Mn-decorated bcc Mo Σ3(110) twist GB, substituted for Mo where the boundary is most open, one solute atom per 0.84 nm² of grain boundary; r2SCAN (remark: this method missed its lab check); impurity segregation energy with respect to the substitutional position in bulk Mo (negative = attractive): 0.02 eV
Cl at the Mo(110)/TiN(001) coincidence interface, lowest-energy interstitial position, area per solute 0.84 nm², commensurate at 12:10 surface cells, twist angle of 26.2°, in-plane strains of -1.9% and -4.1% in TiN; r2SCAN (remark: not checked against measurements; an idealized interface, with no sites tried inside the TiN); impurity segregation energy with respect to the substitutional position in bulk Mo (negative = attractive): -2.51 eV